Simulation summary

WP2 [Cmc21], (010) surface, 16.8 Å film by PBE → mean nearest-neighbour distance 2.288 Å, slab thickness between the outermost nuclei 15.84 Å, minimum interatomic distance 2.158 Å
Li4GeO4 [Cmcm, no. 63] by PBE → calculated largest Eg near the Fermi energy 4.355 eV, calculated ε(lowest unoccupied) − ε(highest occupied) 4.355 eV
MgY2C2 [P-6m2, no. 187] by r2SCAN (remark: doubtful: the average over energy may be far from the value at the Fermi level itself, and can even change the other way) → D(E) averaged from about 0.4 eV below to about 0.4 eV above EF 0.158 states/eV per atom
zinc-blende GaAs [F-43m], (110) surface, 6.1 Å film by r2SCAN → surface energy per unit area 0.77 J m-2; vs measured: surface energy = 0.86 J/m² (zinc-blende, (110) face)